Simulation summary

compound	space group	case	theory	EA [eV]
CrS2 (chromium disulfide)	R3m	sheet, layer count 2	HSE06+D3	4.81